When a free-standing (100) slab of antipolar orthorhombic (Pbca) HfO2 with 6 cation layers (indexed with a = 10.0 Å, b = 5.2 Å, c = 5.0 Å, coverage of 4 H2O per 26 Å² on each surface) is calculated with one-shot HSE06 on r2SCAN+rVV10 orbitals and geometries (remark: the same calculation in r2SCAN+rVV10 missed its lab check), the surface energy γ (mean of both faces, relative to the crystal and free H2O at 0 K) is -0.63 J/m2 and the E_ads per H2O on the clean slab (negative if exothermic) is -1.061 eV.

We ran r2SCAN on r2SCAN+rVV10 geometries on a Pca2_1 ZrO2 (011) slab in vacuum (8 cation layers) (P along c, 1 F⁻ adsorbed on the P+ surface and 1 F substituting for O on the P− surface per 38 Å²) (remark: not checked against measurements) and found that its surface energy γ (mean of both faces, relative to the crystal and free HF and H2O at 0 K) is 0.89 J/m2, its energy with respect to the bulk monoclinic (P21/c) phase and isolated HF and H2O molecules at 0 K is 313.7 meV per cation, its bulk energy of the parent phase with respect to monoclinic P21/c bulk is 50.0 meV per cation and its vacuum level offset ΔE_vac (positive polar face minus negative polar face) is 1.97 eV.

When the (3 -1 1) surface plane of cubic Cu (copper) (space group Fm-3m) (off-cut from (100), not reconstructed) is calculated with RPBE on rescaled PBEsol geometries (remark: not checked against measurements), the surface energy γ is 1.31 J/m2.

When a vacuum-separated Hf0.5Zr0.5O2 (001) slab containing 6 cation planes and constructed from the tetragonal structure (space group P42/nmc) (indexed using lattice parameters 3.6, 3.6 and 5.2 Å, alternating planes of hafnium and zirconium, uptake of 2 H2O per 26 Å² cell on each face) is calculated with HSE06 on r2SCAN+rVV10 geometries (remark: the same calculation in r2SCAN+rVV10 missed its lab check; it may have no barrier to the lower form; only metastable), the surface energy γ (mean of both faces, relative to the crystal and free H2O at 0 K) is -0.06 J/m2 and the E_ads per H2O on the clean slab (negative if exothermic) is -1.090 eV.